[HSE06 on r2SCAN geometries] a-InGaZnO₄ (cooling rate 270 K/ps), In atom (bonded to 6 O; 3.94 Å from the defect) at an O vacancy (charge +2; the missing O was bonded to 1 In, 1 Ga and 2 Zn; nearest metals In at 2.2 Å, Ga at 2.4 Å, Zn at 2.4 Å, Zn at 2.5 Å and In at 3.6 Å) (remark: such values missed their lab check, which had only other elements; a learned potential made the glass): quadrupole coupling C_Q of ¹¹⁵In = 272 MHz
[r2SCAN ΔSCF] alpha-quartz SiO2 in P3221, Mg on Si's site next to P on Si's site, charge -1, atom: P with 4 O at 1.47 to 1.56 Å, part of the defect (remark: such values missed their lab check, which had only other elements): core-level P 2p binding-energy shift (relative to P on Si's site at charge +1) = -2.53 eV, initial-state part of the P 2p shift (relative to P on Si's site at charge +1) = -2.57 eV, final-state (screening) part of the P 2p shift (relative to P on Si's site at charge +1) = 0.04 eV
[harmonic transition-state theory on RPBE//rev-vdW-DF2] HI* → H* + I* on I-precovered Ru(0001) (5.9 I atoms/nm²), cell cross-section 1.02 nm^2 (remark: any barrier to entering the layer is left out; the saddle is mainly another motion than the bond's breaking): log10 of the reaction probability per collision from the gas (300 °C, if the layer doesn't block it) = -5.5